DFT results

crystal & symmetry & case & theory & remark & result \\
\hline
Sn$_2$Ge$_3$SiN$_8$ & #44 & Va$_{\mathrm{N}}^{0}$ defect (next to 2 Ge and 2 Sn), cell size N$_{atoms}$ = 28 & GGA-PBEsol & - & computed largest gap near E$_F$ 0.393 eV; computed energy gap between occupied and unoccupied states 0.000 eV \\
HgMnO$_3$ & #148 & - & HSE06 hybrid DFT & - & computed largest gap near E$_F$ 2.637 eV; computed energy gap between occupied and unoccupied states 2.637 eV; largest atomic spin magnetic moment 2.767 μB \\
Cd5ZnS3Te3 & Cm & neutral Te-on-Cd antisite (site 4 of 5), 36-atom cell & HSE06 hybrid DFT & - & computed largest gap near E$_F$ 1.079 eV; computed energy gap between occupied and unoccupied states 1.079 eV \\
Rb2AgTaS4 & P-1 & - & DD-r2SCANH & - & computed largest gap near E$_F$ 4.642 eV; computed energy gap between occupied and unoccupied states 4.642 eV \\
Ag$_2$Bi$_2$O$_2$SSe & #99 & Pb$_{\mathrm{Bi}}$ defect (site 2 of 2), 1-in-8 replacement & vdW-DF2 & - & computed largest gap near E$_F$ 0.546 eV; computed energy gap between occupied and unoccupied states 0.000 eV \\
LiCa2ReO6 & C2/m & - & MVS & - & computed largest gap near E$_F$ 2.491 eV; computed energy gap between occupied and unoccupied states 2.491 eV \\
W$_3$MoSe$_2$Te$_6$ & #187 & Se$_{\mathrm{Te}}^{0}$ defect (site 1 of 3), cell size N$_{atoms}$ = 36 & HSE06 hybrid DFT & - & computed largest gap near E$_F$ 0.771 eV; computed energy gap between occupied and unoccupied states 0.771 eV \\
Cd$_5$ZnS$_2$Se$_4$ & #8 & - & r2SCAN meta-GGA & - & computed largest gap near E$_F$ 1.284 eV; computed energy gap between occupied and unoccupied states 1.284 eV \\
Fr2Se3 & Cc & neutral O interstitial, 30-atom cell & r2SCAN0 & - & computed largest gap near E$_F$ 2.596 eV; computed energy gap between occupied and unoccupied states 2.596 eV \\
Cl4GaOTa & - & bromine replacing chlorine in a sheet, 1 of 16 replaced & HISS & - & computed largest gap near E$_F$ 3.291 eV; computed energy gap between occupied and unoccupied states 3.291 eV \\
Ge$_{11}$Si & #5 & As$_{\mathrm{Si}}$ defect, 1-in-4 replacement & HSE06 hybrid DFT & - & computed largest gap near E$_F$ 0.701 eV; computed energy gap between occupied and unoccupied states 0.000 eV \\
Mo$_3$S$_3$SeTe$_2$ & #8 & Te$_{\mathrm{S}}^{0}$ defect (site 2 of 2), cell size N$_{atoms}$ = 36 & DD-RSH-CAM+SOC & - & computed largest gap near E$_F$ 1.115 eV; computed energy gap between occupied and unoccupied states 1.115 eV \\
HfTi$_2$SiO$_8$ & #35 & Bi$_{\mathrm{Ti}}$ defect (site 2 of 2), 1-in-4 replacement & HSE06 hybrid DFT & doubtful: a missing or small moment may come from starting with too little spin, or none & computed largest gap near E$_F$ 1.173 eV; computed energy gap between occupied and unoccupied states 0.000 eV; total magnetization of the cell 0.000 μB; largest atomic spin magnetic moment 0.000 μB \\
Lu$_2$TaNbO$_8$ & #3 & Va$_{\mathrm{Lu}}^{0}$ defect (site 2 of 2), cell size N$_{atoms}$ = 24 & HSE06 hybrid DFT & - & computed largest gap near E$_F$ 2.578 eV; computed energy gap between occupied and unoccupied states 2.081 eV; total magnetization of the cell 3 μB; largest atomic spin magnetic moment 0.607 μB \\
Sn$_3$GeSSe$_7$ & #156 & - & DD-RSH-CAM & - & computed largest gap near E$_F$ 0.885 eV; computed energy gap between occupied and unoccupied states 0.885 eV \\
YAgSeTe & #35 & - & HSE06 hybrid DFT & - & computed largest gap near E$_F$ 1.380 eV; computed energy gap between occupied and unoccupied states 1.380 eV \\